DFT results

At the DFT-PBEsol level, La5PSb4 (space group I4/mmm) shows an energy of formation of -1.28 eV/atom.
At the DFT-PBEsol level, SbIn3S6 (space group P21/m) shows an energy of formation of -0.50 eV/atom.